{"compound": "germanium (100) surface in the 2×1 reconstruction with one fluorine atom at each end of every dimer", "system": "etch step F2(g) → F (on a further Ge and a further Ge) + F (on the site's neighbour Ge), with the surface's Ge-Ge parted (the first reaction of F2 near the Ge-Ge back bond of (*Ge)2(*GeF)GeF), lateral cell size: 1.28 nm²", "method": "RPBE//r2SCAN+rVV10", "remark": "r2SCAN+rVV10 missed its lab check on barriers; another bond may react more easily", "forward barrier from the adsorbed state [eV]": 0.07, "E(TS) − E(separated reactants) [eV]": 0.25, "back-reaction barrier [eV]": 4.30, "overall forward barrier (maximum energy rise between any two states in reaction order) [eV]": 0.25}
{"compound": "hydroxylated (101) surface of α-cristobalite SiO2, 4.9 OH nm⁻², all single silanols", "system": "reaction O-Mn(iPr-amd)* + H2S → O-Mn(SH)* + HiPr-amd (co-reactant's ligand exchange; following O-H* + Mn(iPr-amd)2 → O-Mn(iPr-amd)* + HiPr-amd; the grafted Mn is bonded to one O and one OH of the surface; iPr-amd = N,N'-diisopropylacetamidinato), 1.63 nm² simulation cell", "method": "HSE06-D3(BJ)//r2SCAN+rVV10", "remark": "r2SCAN+rVV10 missed its lab check on barriers; a barrierless path may exist; a lower path may exist", "Ea (relative to the adsorbed state) [eV]": 0.22, "apparent activation energy (TS relative to the separated reactants) [eV]": -0.25, "activation energy of the reverse reaction starting from the adsorbed products [eV]": 1.30, "effective energy barrier including the desorption step (largest climb from any state to any later state) [eV]": 1.91}
{"compound": "amorphous Si3N4 with 4.3 NH2 and 4.3 NH per nm²", "system": "etch step (*N)2SiF2 + HF(g) + NH3(g) → (*N)SiF3 + *NH + NH3(g) (HF breaking the Si-N back bond, with NH3 as the proton's relay; once the site has reacted with 1 HF), at the Si that starts bonded to F at 1.59, F at 1.60, N at 1.71 and N at 1.73 Å, whose 1.71 Å bond breaks, 1.16 nm² cell", "method": "HSE06-D3(BJ)//r2SCAN+rVV10", "remark": "r2SCAN+rVV10 missed its lab check on barriers; a lower path may exist; its edge-sharing tetrahedra may be unusually reactive; one patch of a glass that a learned potential made; one site of one small amorphous model; the surface is metastable, as it has a lower form", "forward barrier from the adsorbed state [eV]": 1.08, "E(TS) − E(separated reactants) [eV]": -0.16, "reverse barrier height measured from the adsorbed product state [eV]": 0.94}
{"compound": "hydroxylated rutile-phase SnO2(110) bearing 4.7 terminal and 4.7 bridging OH groups per nm²", "system": "reaction O-H* + SnH4 → O-SnH3* + H2 (first ligand exchange), 1.29 nm² simulation cell", "method": "RPBE//r2SCAN+rVV10", "remark": "r2SCAN+rVV10 missed its lab check on barriers; sensitive to the slab's thickness", "Ea (relative to the adsorbed state) [eV]": 1.11, "apparent activation energy (TS relative to the separated reactants) [eV]": 1.30, "activation energy of the reverse reaction starting from the adsorbed products [eV]": 1.07, "effective energy barrier including the desorption step (largest climb from any state to any later state) [eV]": 1.30}